crystal & symmetry & system & method & remark & VBM depth below vacuum [eV] \\
\hline
SnPt2S2Te3Se & - & sheet & HSE & doubtful & 5.80 \\
BaMg2Sb2 (10-11) surface & P-3m1 & 14.9 Å slab & HSE06+D3(BJ) & - & 4.96 \\
high-temperature LaBO3 (010) surface & - & 5.1 Å slab & PBE+D4 & - & 6.53 \\
Sc2TiSiO7 (010) surface & Cm & 8.7 Å slab & GGA-PBE & - & 6.36 \\
Mg2SSe & R-3m & (11-20) surface, 7.5 Å film & GGA-PBE & - & 5.14 \\
SnSb2S2Te2 & - & neutral S_Te (next to 3 Sb) in a sheet, with -0.5% equibiaxial in-plane strain applied to a 28-atom cell & GGA-PBE & doubtful & 4.56 \\
GeO2 & - & (101) film, about 7 Å thick, with S for the outermost O & PBE0@PBE & - & 7.17 \\
SiO2 & - & (110)-oriented film, around 11 angstroms thick, outermost oxygen swapped out for sulfur & r²SCAN & - & 7.38 \\